Computed values

aqueous-phase reaction Si(GeH3)3-OH + OH⁻ breaking the Si-O bond (cluster model of SiGe), 3 further explicit waters, etchant at 1 mol/L, associative path
functional: ωB97M-V/SMD//B3LYP-D4
remark: this method missed its lab check
gas-phase electronic part of the Gibbs energy barrier at 25 °C: 22.9 kJ/mol
continuum solvation part of the Gibbs energy barrier at 25 °C: 23.4 kJ/mol
zero-point part of the Gibbs energy barrier at 25 °C: -1.2 kJ/mol
thermal enthalpy part of the Gibbs energy barrier at 25 °C: -4.7 kJ/mol
entropic (-TΔS) part of the Gibbs energy barrier at 25 °C: 13.6 kJ/mol

clean Cu(111) surface, surface Cu atom (bonded to 9 Cu, and to C of the adsorbate; 0.1 Å above the adsorbate-free surface's top heavy atom; one of 2 alike) beside intact adsorbed C2H2, coverage 1.14 per nm²
functional: r2SCAN ΔSCF on r2SCAN+rVV10 geometries
core-level Cu 2p3/2 binding energy (from the Fermi level, calibrated to one measured line): 932.74 eV
core-level Cu 2p3/2 binding-energy shift (relative to the substrate's own line): -0.06 eV
initial-state part of the Cu 2p3/2 shift (relative to the substrate's own line): 0.10 eV
final-state (screening) part of the Cu 2p3/2 shift (relative to the substrate's own line): -0.16 eV

p(2×2) buckled-dimer reconstruction of clean Si(100), band of the antisymmetric C-H stretch of CH2 bonded to C and N (the higher in wavenumber of 2 such; one mode per cell) at the reacting site after the step Hf(NEtMe)4 → Hf(NEtMe)3* + NEtMe*, 1.2 nm² cell
functional: r2SCAN+rVV10
remark: not checked against measurements; the product may have lower forms
infrared intensity (per cell, field normal to the surface): 0.0 km/mol

anatase titania (I41/amd, #141), Cu(Ti) defect, net spin 2 μB at charge -1 and 1 μB at charge -2
functional: HSE06 + one-dimensional multiphonon theory
remark: the carrier changes its orbital on the way; from an extrapolated curve; other routes probably dominate; such values missed their lab check badly, and real capture can be far faster
direct multiphonon capture cross-section at 300 K (electron capture at charge -1): 1.2e-19 cm²
direct multiphonon capture cross-section at 150 K (electron capture at charge -1): 5.3e-20 cm²
direct multiphonon capture cross-section at 450 K (electron capture at charge -1): 2.5e-19 cm²
direct multiphonon capture coefficient at 300 K (electron capture at charge -1): 1.5e-12 cm³/s
activation energy of the capture cross-section near 300 K (electron capture at charge -1): 0.04 eV

amorphous oxide of Ga and Zn in the atomic ratio 1:5, Zn atom (bonded to 5 O; 3.40 Å from the defect) at interstitial H (charge -1; as a hydroxyl; nearest metals Zn at 2.5 Å, Zn at 2.6 Å, Zn at 2.7 Å, Zn at 2.8 Å and Zn at 2.9 Å)
functional: r²SCAN
remark: not checked against measurements; a learned potential made the glass; metals trap two of the electrons, and in HSE06 such forms are almost never as stable as charge +1; includes a lasting rearrangement of the glass; without the cell's charged background, about 0.2 eV higher per unit of positive charge; with the core hole its sign may differ
initial-state Zn 1s binding-energy shift (relative to its element's mean in the defect-free film): 0.12 eV
initial-state Zn 1s binding-energy shift (relative to the same atom without the defect): 0.07 eV

H solute at the Σ5(310)[001] STGB in fcc Au, one solute atom per 0.54 nm²
functional: r²SCAN
remark: not checked against measurements
free-surface segregation energy from an interstitial site in bulk Au (negative if bound) (solute at its most stable site on either fracture surface): -0.92 eV

(10-10) surface of β-Si3N4 with NH2 and NH coverages of 4.5 and 4.5 nm⁻², O atom (in CHO2; bonded to C, and to Si of the surface) of the adsorbed product of the step NH2* + HCOOH → O2CH* + NH3, coverage 0.76 per nm²
functional: r2SCAN+rVV10
remark: the product may have lower forms
bond length O-C: 1.32 Å
bond length O-Si (to the surface): 1.69 Å
height above the adsorbate-free surface's top heavy atom: -0.1 Å

α-aluminium oxide, Ni(Al) defect, charge -2, spin 1/2, about C1 symmetry
functional: r2SCAN on HSE06 geometries
net spin on all the Al atoms: 0.00 electrons
net spin on all the Ni atoms: 0.93 electrons
net spin on all the O atoms: 0.07 electrons

gas-phase formation of SnH2Cl2 and HCl from SnHCl3 and H2 by protonolysis
functional: CCSD(T)//ωB97X-D3(BJ)
reaction enthalpy at 298 K: 67.5 kJ/mol

thermal ALD of Ru on Ru(10-11) from Ru(PhEt)(chd), then HCOOH, doses: 10 Pa for 2 s then 100 Pa for 10 s, with 5 s purges, PhEt: ethylbenzene, chd: 1,3-cyclohexadiene
functional: a mean-field microkinetic model on optB88-vdW//rev-vdW-DF2 (worse than guessing on published processes)
remark: this model missed its lab check; the model has no sink for the precursor's carbon, so any that stays limits growth; self-limited growth
net Ru growth per cycle (400 °C): 2.8 atoms/nm²

monoclinic HfO2 (P21/c), F on O's site next to Lu on Hf's site, charge -1, spin 1/2, on the O site with 3 Hf at a mean 2.08 Å, about C1 symmetry, nucleus: Hf with 7 O at 2.07 to 2.25 Å, 3.2 Å from the atom with the most spin
functional: HSE
remark: hardly checked against measurements for such a metal; the orbital term is left out, and may be large; the isotropic part lacks core polarization
isotropic ¹⁷⁷Hf hyperfine coupling a: -18.8 MHz
axial ¹⁷⁷Hf hyperfine coupling b (A∥ = a + 2b): 5.97 MHz

the reaction NiCp(NO)* → Ni(cyclo[CCHCHCHCH])(NO)* + H* on Ni-terminated δ-Ni2Si(100) (axes b < a < c) precovered with 3.8 Cl per nm², 1.05 nm² cell
functional: RPBE//rev-vdW-DF2
remark: the layer rearranges into a higher form than its reference, and a lower one may exist; an adsorbate's ring lies on the surface, and has nearly left its metal; no saddle was found on the path
energy of the proposed path's top above the adsorbed reactant: 1.60 eV

O vacancy with added F near the interface of SiO2 on Si0.75Ge0.25(001) strained to Si, 5.6 Å into the amorphous SiO2 from interface 1
functional: r²SCAN
remark: one site in one model; shallow levels aren't counted
stable charge with the Fermi level at the VBM of Si0.75Ge0.25: 1 e
stable charge with the Fermi level at the CBM of Si0.75Ge0.25: 0.00 e

sinoite (disilicon dinitride oxide), C(N)–C(N) center, in its lowest form at each charge
functional: HSE
remark: not checked against measurements
relaxation volume (charge -1, Fermi level at the valence band top): 11.9 Å³
relaxation volume (charge -1, Fermi level at the conduction band bottom): 2.6 Å³

the aqueous conversion of [Mn(C6H5O7)(H2O)3] (octahedral, quintet, ligand bound by 1 alcohol O and 2 carboxyl O, protonated at carboxyl O) to [Mn(C6H5O7)(H2O)2] (square pyramidal, quintet, ligand bound by 1 alcohol O and 2 carboxyl O, protonated at carboxyl O), balanced by liquid water; ligand, in any protonation state: citrate
functional: ωB97M-V/SMD//B3LYP-D4 with no outer waters
remark: not checked against measurements
standard Gibbs energy change at 25 °C: 20.6 kJ/mol

amorphous oxide of Ga and Zn in the atomic ratio 1:2, O atom (bonded to 1 Ga and 3 Zn at 1.93 to 2.04 Å), defect-free, quenched sample 5
functional: r2SCAN with semicore states
remark: such values missed their lab check; a learned potential made the glass
quadrupole coupling C_Q of ¹⁷O: -2.08 MHz

homogeneous gas reaction in which Co(CH2CHCH2)(CO)3 and SiCl4 swap ligands to yield CoCl(CO)3 and SiCl3CH2CHCH2
functional: r2SCAN-D4//ωB97X-D3(BJ) (ωB97X-V for some structures)
remark: not checked against measurements
transition-state enthalpy at 298 K (relative to the separated reactants, singlet path, step 2 of 2): 206.7 kJ/mol

amorphous 1:3:6 indium-gallium-zinc oxide, O atom (of a hydroxyl; neighbours Zn at 1.99 Å (which has 4 O), Zn at 2.01 Å (4 O), Zn at 2.04 Å (4 O); H at 0.971 Å; 0.97 Å from the defect) at interstitial H (charge +1; as a hydroxyl; nearest metals Zn at 2.5 Å, Zn at 2.5 Å, Zn at 2.6 Å, Ga at 3.1 Å and In at 3.6 Å), 1 eV broadening, energy scale calibrated to ZnO's measured peak
functional: r2SCAN with a full core hole
remark: such values missed their lab check; a learned potential made the glass; includes a lasting rearrangement of the glass
onset of the O K-edge absorption (where the cross-section reaches 0.25 Mb): 534.00 eV
centroid of the O K-edge absorption (over 528 to 548 eV): 539.60 eV
peak energy of the O K-edge absorption (1st of 3 peaks): 536.0 eV
peak energy of the O K-edge absorption (2nd of 3 peaks): 538.1 eV
peak energy of the O K-edge absorption (3rd of 3 peaks): 546.6 eV

a CuInP2S6-type monolayer of AgGaP2S6, relaxed from a polar start
functional: DFT-LDA
remark: not checked against measurements; it has no polar well
lattice constant: 5.947 Å
thickness between its outer atomic planes: 3.24 Å
electrostatic potential step (vacuum above minus below): -0.001 V

tetragonal (P42/nmc) HfO2 co-doped with La on 12.5% and Si on 6.25% of the cation sites, with compensating vacancies on 3.12% of the O sites, stress-free, one quasi-random Hf26La4Si2O62 cell
functional: r²SCAN
remark: not checked against measurements; the tetragonal cell is distorted, and is tetragonal only on average
mean optical permittivity: 4.52

surface step CH3CH* → CH3* + CH* on Al-terminated ZrAl3(110) with the D0₂₃ structure
functional: rev-vdW-DF2
C-C distance in the transition state (breaking bond): 2.21 Å
magnitude of the transition state's imaginary frequency (rigid slab): 468 cm-1
net Bader charge on the adsorbate in the transition state: -1.76 e
zero-point correction to the forward barrier: -0.10 eV

Si3H8* → SiH3SiH2* + SiH3* on C54-TiSi2(111) (Si-terminated) with 5.9 I/nm² preadsorbed, 1.36 nm² cell
functional: harmonic transition-state theory on RPBE//rev-vdW-DF2
remark: the layer rearranges into a higher form than its reference, and a lower one may exist; the surface itself rearranges; the layer has a lower arrangement that the search missed
log10 of the backward rate constant in s⁻¹ (300 °C, per site at unit coverages): 1.1

Ta (Im-3m), randomly placed Ti atoms on Ta sites, 25.0 per 100 lattice sites
functional: GGA-PBEsol
root-mean-square displacement of the atoms from their lattice sites: 0.03 Å
largest principal strain against the perfect crystal at equal volume (in any cell, uncertain by up to 2 points): 0.4 %

Be-substituted rocksalt MgO (4 Be_Mg per 16-f.u. cell), one quasi-random cell, (001) film clamped to the lattice of NbN, space group P1, pseudocubic axes a ≤ b
functional: r2SCAN+rVV10
remark: not checked against measurements; the rock-salt cell is far from its ideal form; includes local shifts around the defects
mean polar displacement of Mg along a: 0.054 Å
mean polar displacement of Mg along b: 0.044 Å
mean polar displacement of Mg along c: 0.059 Å

InAl3P4 (P-43m), K on In's site, an ordered alloy, with the pure elements as reservoirs
functional: HSE
remark: not checked against measurements
formation energy with Fermi level in mid gap: 3.86 eV
most stable charge with Fermi level in mid gap: -1 e
formation energy with Fermi level at valence band top (charge +3): 3.07 eV
formation energy with Fermi level at valence band top (charge +1): 3.50 eV
formation energy with Fermi level at valence band top (charge 0): 4.07 eV
formation energy with Fermi level at valence band top (charge -1): 5.06 eV

a-ZrO2/a-Al2O3 stack, Zr atom (bonded to 6 O at 2.01 to 2.15 Å; 2.2 Å from the defect's centre; 4.7 Å into the amorphous ZrO2 from the other interface) at an O vacancy (charge +2; 5.5 Å into the amorphous ZrO2 from the interface) in a stack
functional: r2SCAN ΔSCF on HSE06 geometries
remark: atoms' shifts narrowly missed their lab check; one small model of the interface; includes a wider rearrangement of the stack
core-level Zr 3d binding-energy shift (relative to the mean line inside the amorphous ZrO2 without the defect): -0.02 eV

amorphous In2O3, O atom (bonded to 3 In; 2.58 Å from the defect) at an O vacancy holding one H (charge +1; as H on metal; the missing O was bonded to 4 In; nearest metals In at 2.3 Å, In at 2.4 Å, In at 2.5 Å, In at 2.5 Å and In at 3.0 Å)
functional: LAK on r2SCAN geometries
remark: such values missed their lab check; a learned potential made the glass
quadrupole coupling C_Q of ¹⁷O: 4.16 MHz

gaseous Sn(CH2SiMe3)Cl3, name: trichloro(trimethylsilylmethyl)tin
functional: binary-encounter-Bethe (BEB) theory on G0W0 levels//ωB97X-D3(BJ)
remark: this method missed its lab check
peak total electron-impact ionization cross section: 29.3 Å²

freestanding 2H-phase WSe2 monolayer with one Se atom replaced by F under 4% in-plane biaxial tension
functional: HSE
remark: such sites, shapes and spins missed their lab check
net spin moment (charge +1): 0.0 μB
distance from the F atom to its nearest neighbour, W (charge +1): 2.27 Å
Bader charge of the F atom (charge +1): -0.76 e
net spin moment (charge 0): 1 μB
distance from the F atom to its nearest neighbour, W (charge 0): 2.16 Å
Bader charge of the F atom (charge 0): -0.76 e

MoO2Br2* dissociation to MoOBr2* + O* on CO/Mo(321) with 7.2 CO species/nm², 1.11 nm² cell
functional: harmonic transition-state theory on optB88-vdW//rev-vdW-DF2
remark: the same calculation in rev-vdW-DF2 missed its lab check on clean surfaces' barriers; the layer rearranges into a higher form than its reference, and a lower one may exist; it may split as it lands; may be too fast, as any rise to the separated fragments isn't counted
log10 of the forward rate constant in s⁻¹ (200 °C): 6.2
log10 of the forward rate constant in s⁻¹ (300 °C): 7.4
log10 of the forward rate constant in s⁻¹ (400 °C): 8.3

alpha-quartz silicon dioxide (P3221, #154), Na(i)–Ga(Si) center, in its lowest form at each charge
functional: HSE
remark: not checked against measurements
relaxation volume (charge 0): 26.6 Å³
slope of the formation energy with tensile biaxial strain in the (001) plane (charge 0): -126 meV/%
slope of the formation energy with tensile strain under uniaxial stress along [100] (charge 0, minimum over orientations): -88 meV/%
slope of the formation energy with tensile strain under uniaxial stress along [100] (charge 0, maximum over orientations): -41 meV/%

amorphous Al2O3 on amorphous SiO2, O atom (bonded to 3 Al at 1.78 to 1.92 Å; 2.7 Å from the defect's centre; 0.5 Å into the amorphous Al2O3 from the interface) at interstitial O (charge -2; 0.4 Å into the amorphous SiO2 from the interface) in a stack
functional: PBEsol ΔSCF on HSE06 geometries
remark: atoms' shifts narrowly missed their lab check; one small model of the interface; includes a wider rearrangement of the stack; atoms move off their sites; a lower structure may be missing
core-level O 1s binding-energy shift (relative to the same atom without the defect): -1.80 eV
initial-state part of the O 1s shift (relative to the same atom without the defect): -1.57 eV
final-state (screening) part of the O 1s shift (relative to the same atom without the defect): -0.23 eV